[PBEsol on rescaled r2SCAN geometries] titanium nitride (Fm3̄m), freestanding 1.06 nm thick membrane with (100) surface orientation, made, 5 atomic planes, ordered array of 5.6 H adatoms per nm² on the upper surface (remark: not checked against measurements): adsorption energy per H atom relative to ½ H₂ (negative = bound, no ZPE) = 0.58 eV